DFT results

Fe$_{2}$MnPd$_{5}$Pt$_{4}$ (Pmmm), constrained to the MnFe$_{2}$Pt$_{4}$Ni$_{5}$ lattice by PBEsol => mean NN distance 2.584 angstrom, mean distance d$_{avg}$ of the 12 nearest atoms from the Pd site 2.600 angstrom
Pt2Si (P63/mmc), at 8 GPa by r2SCAN+rVV10 => DOS within ~0.2 eV of E$_{F}$ 0.383 states/eV per atom
CrMoN$_{2}$ (P$\bar{3}$m1) by PET-OMat-S (machine-learned potential) => formation energy per atom -0.5 eV/atom
CoTaTi (P3m1) by MACE-MPA-0 (machine-learned potential) => formation energy per atom 0.0 eV/atom
Co$_{5}$Ge$_{3}$Ni$_{3}$Si (P3m1), pressurized to 8 GPa by PET-OMat-S (machine-learned potential) => mean atomic volume 11 Å3/atom
AlN (P6$_{3}$/mmc), +0.75% strain applied along the [11$\bar{2}$0] axis by PBEsol => min. optical phonon freq. at Γ (imag. as negative) 184.0 cm⁻¹
As$_{2}$CaGaLi (P3m1) by SevenNet-l3i5+D3(BJ) (machine-learned potential) => formation energy per atom -0.8 eV/atom
Ga$_{3}$InSe$_{3}$Te (P3m1) by MACE-MPA-0+D3(BJ) (machine-learned potential) => min. optical phonon freq. at Γ (imag. as negative) 21.33 cm⁻¹
Ga2Pt (P4/mmm) by PBE => formation energy per atom -0.3 eV/atom
LaLuO$_{6}$Sc$_{2}$ (P$\bar{3}$m1), biaxially strained by -0.5% in the (0001) plane by PBE => electron effective mass m* 0.96 m₀
Na3OCl (Pm-3m), +2% biaxial strain in the (001) plane, other dimensions held by LDA => min. optical phonon freq. at Γ (imag. as negative) 64.04 cm⁻¹, average ε$_{∞}$ 2.976, long-wavelength index of refraction (isotropic average) 1.725, refractive index difference n$_{e}$ − n$_{o}$ -0.004
Cd2InPO2 (I4/mmm) by PBEsol => mean atomic volume 17 Å3/atom
AlLuO$_{3}$ (R3c), ε$_{biax}$ = +1.6% in the (0001) plane, all other strains zero by rSCAN => calculated E$_{g}$ 5.7 eV
C$_{2}$Se$_{2}$Zn (Pc) by MS2 (remark: doubtful: so small a gap may close between the k-points) => calculated E$_{g}$ 0.1 eV
Ni3GeSi (Cmcm) by PET-OMat-S (machine-learned potential) (remark: without LO-TO splitting) => highest phonon wavenumber at q = 0 (without LO–TO splitting) 401 cm⁻¹
GeHfO$_{4}$ (P4/nbm) by vdW-DF-cx (remark: doubtful) => hole effective mass m$_{h}$* harmonically averaged over directions 3.008 m₀
elpasolite Cl$_{6}$Cs$_{2}$InNa, biaxially strained by +1.6% in the (001) plane by PBEsol => electron effective mass m* 0.43 m₀
TiNiGe (P4/nmm) by MACE-MPA-0 (machine-learned potential) => bulk modulus B$_{0}$ 145 GPa
BiLaO$_{3}$ (Pmm2) by PBE+D3(BJ) (remark: without LO-TO splitting) => highest phonon wavenumber at q = 0 (without LO–TO splitting) 498 cm⁻¹
Ca$_{7}$Ge$_{13}$Ni$_{4}$ (P4/m) by PBE => formation energy per atom -0.5 eV/atom
N$_{2}$O$_{6}$Zn (Pa$\bar{3}$), biaxially strained by -4.5% in the (110) plane by PBEsol => electron effective mass m* 7.57 m₀
TaV (R$\bar{3}$m) by MACE-MPA-0 (machine-learned potential) => formation energy per atom 0.3 eV/atom
MoTe2, sheet by PBE+rVV10L => calculated E$_{g}$ 0.0 eV
C$_{2}$Nb$_{2}$Sr (P2/m), biaxially strained by +2% in the (010) plane by TPSS => DOS within ~0.2 eV of E$_{F}$ 0.642 states/eV per atom